Simulation summary

With HSE06 on r2SCAN geometries, we obtain for a Ga atom (bonded to 5 O; to 4 O without the defect; 3.41 Å from the defect) at an O vacancy holding two H (charge 0; as two H on metals; the missing O was bonded to 3 Ga; nearest metals Ga at 1.6 Å, Ga at 1.8 Å, Ga at 2.7 Å, Ga at 2.8 Å and Ga at 3.4 Å) in glassy Ga₂O₃ (remark: such values missed their lab check; a learned potential made the glass) a ⁷¹Ga NMR quadrupolar coupling parameter C_Q of 20.6 MHz.
Calculations on an O atom (bonded to 3 In and 1 Zn; 3.48 Å from the defect) at an O vacancy holding one H (charge -1; as H on metal; the missing O was bonded to 3 In and 1 Ga; nearest metals In at 1.6 Å, In at 1.8 Å, In at 2.2 Å, Zn at 3.5 Å and Ga at 3.6 Å) in glassy InGaZnO₄ with HSE06 on r2SCAN geometries (remark: such values missed their lab check; a learned potential made the glass; metals trap two of the electrons, and in HSE06 such forms are almost never as stable as charge +1) yield a ¹⁷O NMR quadrupolar coupling parameter C_Q of 1.98 MHz.
With RPBE on rescaled rev-vdW-DF2 geometries, we obtain for substitutional Ga at the Cu site 3.5 Å below the Al-terminated θ-CuAl₂(001) surface (remark: the same calculation in rev-vdW-DF2 missed its lab check on pure metals) a formation energy of substitutional Ga at the Cu site relative to GaH₃(g) − 3/2 H₂(g) and Cu(s) of -0.33 eV.
Calculations on gaseous SiHCl2I⁻ (doublet, anion of: dichloroiodosilane) with ωB97X-D3(BJ) yield a widest angle at silicon between Si–Cl and Si–H bonds of 103 deg, a θ_min(Cl–Si–I) of 100 deg, a widest angle at silicon between Si–Cl and Si–I bonds of 154 deg and a θ(H–Si–I) of 94 deg.
With PBEsol ΔSCF on r2SCAN+rVV10 geometries, we obtain for a Si atom (bonded to N and 3 C) of intact adsorbed SiMe3(NMe2) on pristine molybdenum (110) substrate (adsorbed at an areal density of 0.89/nm²) (remark: its lab check passed, but had no case like this; at best metastable, as a reacted form is lower; the hole is probably overscreened in this small cell) a Si 2p3/2 BE (vs. EF, one-point calibration to experiment) of 101.31 eV.
With DFT (PBEsol), we obtain for the band of the C-H stretch of CH3 bonded to N (the 2nd highest in wavenumber of 4 such; one mode per cell) at the reacting site after the step N-H* + Hf(NEtMe)4 → N-Hf(NEtMe)3* + HNEtMe on β-Si₃N₄(0001) surface terminated with 6.0 NH₂ and 6.0 NH per nm² (supercell cross-section 1.5 nm²) (remark: the product may have lower forms) an average interatomic distance in the bonds that stretch of 1.105 Å.
Calculations on Sr₃Ti₂O₇ in the Ruddlesden-Popper structure ((001) film at +3% biaxial strain, space group Cmc21, the ideal Ruddlesden-Popper cell's axes a ≤ b) with DFT (PBEsol) (remark: the same calculation in r2SCAN+rVV10 missed its lab check; the cell is polar, so this may be a frozen ferroelectric's response; r2SCAN+rVV10 missed a lab check of how strain shifts anatase's soft mode) yield a soft-mode wavenumber along a of 137 cm-1, a soft-mode frequency along the b axis of 137 cm-1, a wavenumber of the soft transverse optical phonon polarised along c of 190 cm-1, a soft-mode fraction of the ionic dielectric constant along a of 0.29, a soft-mode share of the b-axis lattice permittivity of 0.29 and a soft-mode dielectric strength normalised to the sum over all polar phonons (E ∥ c) of 0.27.
With harmonic transition-state theory on optB88-vdW//rev-vdW-DF2, we obtain for Al(acac)Cl* → AlCl* + acac* on the Al/Co-terminated CoAl(110) surface (acac: acetylacetonate) (remark: the same calculation in rev-vdW-DF2 missed its lab check on barriers; the program warned about an electronic state; DFT didn't follow the whole path) a 200 °C forward rate constant, log10(k/s⁻¹) of 4.6, a 300 °C forward rate constant, log10(k/s⁻¹) of 6.2 and a 400 °C forward rate constant, log10(k/s⁻¹) of 7.3.